Simulation summary

1. I loss from POI2⁺ to give POI⁺ in the gas phase: ωB97M-V//ωB97X-D3(BJ) (remark: not checked against measurements) E_diss at 0 K 1.79 eV
2. Al(CH3O)(CH3)2 adsorbed on Al-terminated Al3Ta(110): detailed balance with unit sticking on r2SCAN+rVV10//rev-vdW-DF2 (remark: the same calculation in rev-vdW-DF2 missed its lab check on binding energies) log10(k_des/s⁻¹) at 200 °C -4.3, log10(k_des/s⁻¹) at 300 °C -0.3, log10(k_des/s⁻¹) at 400 °C 2.5
3. amorphous In-Ga-Zn-O (In:Ga:Zn = 2:3:1), O atom (bonded to 1 In and 2 Ga; 2.61 Å from the defect) at interstitial H (charge -1; as H on metal; nearest metals In at 1.8 Å, Ga at 1.8 Å, Zn at 2.8 Å, Ga at 3.0 Å and In at 3.1 Å): HSE06 on r2SCAN geometries (remark: such values missed their lab check; a learned potential made the glass; usually not the lowest form at this charge) ¹⁷O quadrupole coupling C_Q (eQV_zz/h) 5.20 MHz
4. one added water molecule (whole or as two hydroxyls) in amorphous In-Ga oxide (In:Ga = 1:1), at a site beside a void where it rests at charge 0 as two hydroxyls, with O bonded to In at 2.15 Å, Ga at 2.19 Å, In at 2.34 Å, and O bonded to In at 2.21 Å, In at 2.29 Å, Fermi level at the conduction band minimum, against water vapour: HISS (remark: a learned potential made the glass; not checked against measurements, and a related check on crystals missed; without dispersion; one site in one model) energy of formation for charge state 0 -1.15 eV
5. cubic In2O3 (Ia-3) doped with 1.9×10²¹ cm⁻³ Si (6.25% of the In sites), periodic supercell, dopant charge state q = 0, site next to 6 O, undoped r2SCAN cell parameters, site point group -3, SOC not included: r²SCAN (remark: not checked against measurements; another form is close in energy, and other methods may prefer it) valence band edge shift due to doping (lowest split component) -0.287 eV, weight of the lowest split VBM level in the spectral function 11 %, energy shift upon doping of the second-lowest component of the split valence band maximum -0.094 eV, spectral weight of the second-lowest VBM-derived level 13 %, shift on doping of the third-lowest level into which the valence band edge splits 0.058 eV, spectral weight of the third-lowest level into which the valence band edge splits 33 %
6. capture of a free electron by vapor-phase CH2FCHF with dissociation to CH2F⁻ + CHF, parent molecule: 1,2-difluoroethyl radical: PBE0-D3(BJ)//ωB97X-D3(BJ) (remark: not checked against measurements) thermodynamic threshold energy at 0 K 4.00 eV
7. gaseous Mo(OH)4, name: tetrahydroxomolybdenum: ωB97M-V//ωB97X-D3(BJ) change in cation energy upon geometry optimization from the neutral structure -0.96 eV
8. Cl-Si(111) with one Si-Cl bond on each topmost Si atom, recoil ejection of SiCl from the surface, kick 25° from the outward normal at a random open azimuth to the group SiCl as a whole, which has 3 Si-Si bonds to the surface and whose Si lies 2.06 Å below the highest atom, 1.15 nm² cell at 0 K: r²SCAN (remark: Bader's method divides the host's own bonds unreliably) QTAIM charge of the kicked Si atom prior to the kick 0.76 e, average net atomic charge (Bader) per Si atom bonded to it before the recoil is applied 0.01 e
9. NH on Mo(321): rev-vdW-DF2 (remark: this method missed its lab check) ΔEf [NH3(g)/H2(g) reference] -1.36 eV
10. gaseous BH(PH3), name: hydrido(phosphine)boron: B2GP-PLYP-D3(BJ)//ωB97X-D3(BJ) relative electronic energy of the singlet (triplet = 0) 0.32 eV
11. Cu3Sn in P63/mmc, averaged over orientations, single crystal with fully diffuse surfaces: RPBE + a Boltzmann size-effect model (remark: not checked against measurements; its bulk resistivity comes from a calculation that missed its lab check) thin-film resistivity at 295 K and 5 nm thickness 18.3 μΩ cm, thin-film resistivity at 295 K and 10 nm thickness 13.6 μΩ cm, thin-film resistivity at 295 K and 20 nm thickness 11.0 μΩ cm, thin-film resistivity at 295 K and 50 nm thickness 9.44 μΩ cm
12. [Al(NH2OH)(OH)(H2O)4]2+ (solvent: water), octahedral, singlet, ligand bound by 1 O on N, protonated at amine N; ligand, in any protonation state: hydroxylamine: ωB97M-V/SMD//B3LYP-D4 with no outer waters IAO partial charge of Al 1.50 e, partial charge of the coordinated NH2OH group in the intrinsic atomic orbital basis 0.25 e, mean q_IAO per H₂O ligand 0.21 e, IAO partial charge of the OH ligand -0.59 e, most positive IAO partial charge among the hydrogen atoms 0.453 e
13. monoclinic HfO2 in P21/c, Bi on Hf's site, charge -1, atom: Hf with 7 O at 1.99 to 2.25 Å, 3.9 Å from the defect: r2SCAN ΔSCF (remark: such values missed their lab check, which had only other elements; the frozen core may make Hf's shifts 10 to 20% too large) Hf 4f XPS chemical shift relative to the defect-free host -0.31 eV, initial-state term of ΔEB(Hf 4f) (defective minus perfect crystal) -0.27 eV, screening contribution to the Hf 4f binding-energy shift with respect to the pristine crystal -0.04 eV
14. the reaction WO(C2H4)F3* → WOF3* + C2H4* on W(110): rev-vdW-DF2 (remark: this method puts whole depositions too far uphill) reaction energy with each species adsorbed separately -0.79 eV
15. gas-phase ion-pair formation e⁻ + Zn(allyl)Cl → ZnCl⁻ + allyl⁺ + e⁻: r2SCAN-D4//ωB97X-D3(BJ) (remark: not checked against measurements) thermodynamic threshold energy at 0 K 8.49 eV
16. HBr on the fluorinated rutile SnO2(110) surface carrying 4.7 terminal and 4.7 bridging F atoms per nm², adsorbed without dissociation, 0.78/nm²: RPBE-D3//r2SCAN+rVV10 (remark: not checked against measurements; depends on the slab's thickness) adsorption energy, defined as E(adsorbate/surface) − E(surface) − E(free adsorbate) -0.30 eV
17. α-arsenic selenide, Se-site Sn, 4e site, 2-fold As coordination, ⟨d⟩ = 2.41 Å: HSE06 (remark: a charge may not be stable; a further charge may be stable) q_min (lowest stable charge state) -2 e
18. the gas-phase reaction Mo(MeCp)(CO)2(NO) + SiH(NH2)3 → MoH(CO)2(NO) + Si(NH2)3(cyclo[C(CH3)CHCHCHCH]), second reactant: a molecular model of a hydride on nitride; surface modeled: silicon nitride: ωB97X-D3(BJ) entropy change of the reaction at 298 K and 1 bar 27.2 J/(mol K), ΣZPE(products) − ΣZPE(reactants) -10.6 kJ mol⁻¹
19. H2O + Y(OH)2(OYF(OH)(H2O))(H2O) → YF(OH)2(H2O) + Y(OH)3(H2O) in aqueous solution, non-ionized species at 1 mol·L⁻¹ in pure water, solvent not modeled explicitly: r2SCAN-D4/SMD//B3LYP-D4 (remark: checked against only a few measurements) G(products) − G(reactants) at 25 °C 43.3 kJ mol⁻¹
20. gas-phase reaction TiCp(NMe2)3 + HF → TiCpF(NMe2)2 + HNMe2: transition-state theory on PBE0-D3(BJ) (remark: not checked against measurements; the reactants first form a complex; the barrier from the reactants' complex may be much higher) lg(k′/s⁻¹) at 200 °C and 100 Pa coreactant partial pressure, pseudo-first-order 4.8, lg(k′/s⁻¹) at 300 °C and 100 Pa coreactant partial pressure, pseudo-first-order 4.2, lg(k′/s⁻¹) at 400 °C and 100 Pa coreactant partial pressure, pseudo-first-order 3.8
21. amorphous Si3N4 with 4.3×10¹⁴ cm⁻² NH2 and 4.3×10¹⁴ cm⁻² NH, reaction N-H* + Mo(NMe2)4 → N-Mo(NMe2)3* + HNMe2 (Mo(NMe2)4 = tetrakis(dimethylamido)molybdenum), 1.16 nm² surface unit cell, gas-phase pressure of 10 Pa: transition-state theory on ωB97M-V//r2SCAN+rVV10 (remark: r2SCAN+rVV10 missed its lab check on sticking probabilities; a structure isn't fully relaxed; its edge-sharing tetrahedra may be unusually reactive; one patch of a glass that a learned potential made; the adsorbed and transition states count from slightly different forms of the surface; the slab has a lower form) lg(r_net / s⁻¹) per site, competing pathways excluded, T = 150 °C -0.8, lg(r_net / s⁻¹) per site, competing pathways excluded, T = 250 °C -1.2, lg(r_net / s⁻¹) per site, competing pathways excluded, T = 350 °C -1.4, lg(r_net / s⁻¹) per site, competing pathways excluded, T = 450 °C -1.6
22. InGaZnO4 (amorphous, low density, 5.24 g/cm³), O atom (bonded to 1 In, 1 Ga and 1 Zn at 1.85 to 2.16 Å), non-defective cell, melt-quench realization 7: LAK on r2SCAN geometries (remark: such values missed their lab check; a learned potential made the glass) ¹⁷O quadrupole coupling C_Q (eQV_zz/h) 4.79 MHz
23. gaseous SbCl4, name: antimony tetrachloride: ωB97M-V//ωB97X-D3(BJ) Cl-centred 3p character of the orbital holding the additional electron in the structurally relaxed anion 67 %, Sb-centred 5s character of the orbital holding the additional electron in the structurally relaxed anion 18 %, Sb-centred 5p character of the orbital holding the additional electron in the structurally relaxed anion 13 %, r_rms (added-electron orbital, anion at its optimized geometry) 2.5 angstrom
24. α-cristobalite SiO2(101) at a single-silanol coverage of 4.9 groups/nm², etch step (*CH2)(*O)2SiF + HF(g) + NH3(g) → (*CH2)(*O)SiF2 + *OH + NH3(g) (HF breaking the Si-O back bond, with NH3 as the proton's relay; CH2 in place of one of the site's O neighbours), supercell cross-section 1.63 nm²: HSE06-D3(BJ)//r2SCAN+rVV10 (remark: r2SCAN+rVV10 missed its lab check on barriers) transition-state energy relative to the separated reactants -0.31 eV, back-reaction barrier from an intermediate 0.13 eV